{"compound": "amorphous SiO2 with 4.1×10¹⁴ F atoms/cm²", "system": "ligand transfer F* + Si(CH3)4 → CH3* + SiF(CH3)3, which hands CH3 to a top Si atom (originally bonded to 3 O and 1 F), 1.45 nm² slab cell", "method": "ωB97M-V//r2SCAN+rVV10", "remark": "r2SCAN+rVV10 missed its lab check on barriers; one patch of a glass that a learned potential made", "reaction barrier with respect to the adsorbed reactant [eV]": 2.61, "TS energy relative to separated reactants [eV]": 2.09, "transition-state energy relative to the adsorbed products [eV]": 2.73, "max_(i<j) (E_j − E_i) along the reaction path, including desorption [eV]": 2.61}
{"compound": "Si(111) with one H on each top Si atom", "system": "etch step H2O2(g) → H2O (near the surface, with no covalent bond to it) + O (on a further Si and a further H), with the surface's Si-H parted (the first reaction of H2O2 near the Si-H end group's bond of (*Si)3SiH), 1.15 nm² slab cell", "method": "r2SCAN+rVV10", "remark": "this method missed its lab check on barriers; another bond may react more easily", "reaction barrier with respect to the adsorbed reactant [eV]": 0.89, "TS energy relative to separated reactants [eV]": 0.71, "energy barrier for the back reaction [eV]": 5.21, "overall barrier (largest rise from any state to a later one) [eV]": 0.89}